{"formula": "tetragonal Ca2 O8 Se1 W1", "sg": "I-4", "xc": "DD-r2SCANH", "theoretical band gap [eV]": 7.26}
{"formula": "trigonal As2 In3 N1", "sg": "P3m1", "case": "+3% [0001] uniaxial strain, lateral dimensions fixed", "xc": "r2SCAN meta-GGA", "theoretical band gap [eV]": 0.00}
{"formula": "trigonal F2 Hf1 N2 O6", "sg": "P-3m1", "xc": "RS-DDH", "theoretical band gap [eV]": 6.59}
{"formula": "trigonal Mo2 S3 Se3 Ti1", "sg": "P3m1", "xc": "HSE06 hybrid DFT", "theoretical band gap [eV]": 0.00}
{"formula": "zinc oxide", "xc": "CAM-B3LYP", "theoretical band gap [eV]": 5.62, "measured": "band gap 3.3 eV (adamantine, 300 K)"}
{"formula": "SrAl2C2", "sg": "P-3m1", "case": "+2.4% biaxial strain in the (0001) plane, other dimensions held", "xc": "HSE06 hybrid DFT", "theoretical band gap [eV]": 1.15}
{"formula": "triclinic Ge4 O1 S7", "sg": "P1", "xc": "DFT-LDA", "theoretical band gap [eV]": 1.73}
{"formula": "rhombohedral Rh2 Sr1 Zn1", "sg": "R-3m", "xc": "GGA-PBEsol", "theoretical band gap [eV]": 0.00}
{"formula": "rhombohedral Ga1 Mg3 Sr2", "sg": "R-3m", "xc": "GGA-PBEsol", "theoretical band gap [eV]": 0.00}
{"formula": "InPOTeSe2", "sg": "P1", "xc": "DD-RSH-CAM", "theoretical band gap [eV]": 2.66}
{"formula": "triclinic Hg4 Pb2 S3 Se3", "sg": "P1", "xc": "r2SCAN+rVV10", "theoretical band gap [eV]": 1.34}
{"formula": "monoclinic In4 Pd1 Sb1", "sg": "C2/m", "xc": "HISS+SOC", "theoretical band gap [eV]": 0.00}
{"formula": "wurtzite magnesium telluride", "xc": "HSE06 hybrid DFT", "theoretical band gap [eV]": 3.31, "measured": "band gap 3.49 eV (β, wurtzite, direct)"}
{"formula": "cubic Ir1 Mg1 Pb1 Sc1", "sg": "F-43m", "xc": "WC", "theoretical band gap [eV]": 0.15}
{"formula": "orthorhombic Ge1 O8 Ti3", "sg": "Pmmm", "xc": "HSE06 hybrid DFT", "theoretical band gap [eV]": 3.12}
{"formula": "Cs2LiGaF6", "sg": "Fm-3m", "xc": "HSE06 hybrid DFT", "theoretical band gap [eV]": 8.42}
{"formula": "triclinic Nb1 Se10 V3", "sg": "P1", "xc": "r2SCAN meta-GGA", "theoretical band gap [eV]": 0.00}
{"formula": "CsAgO2", "sg": "C2/c", "xc": "r2SCAN meta-GGA", "theoretical band gap [eV]": 1.56}
{"formula": "KNa3SiCN4", "sg": "Cm", "xc": "DD-r2SCANH", "theoretical band gap [eV]": 3.58}
{"formula": "monoclinic Ba1 Sn2 Sr1 Te4", "sg": "P2/m", "xc": "DD-r2SCANH", "theoretical band gap [eV]": 1.85}
{"formula": "trigonal Mg2 S1 Se3 Zn2", "sg": "P3m1", "xc": "MGGAC", "theoretical band gap [eV]": 2.83}
{"formula": "ZrW2Mo2C5", "sg": "P3m1", "case": "on the lattice of TaW2Mo2C5", "xc": "HSE06 hybrid DFT", "theoretical band gap [eV]": 0.00}
{"formula": "orthorhombic O8 Pb1 Si1 Sn5", "sg": "Imm2", "xc": "HSE06 hybrid DFT", "theoretical band gap [eV]": 2.15}
{"formula": "MgCu2SiTe3Se", "sg": "Cm", "xc": "r2SCAN meta-GGA", "theoretical band gap [eV]": 1.03}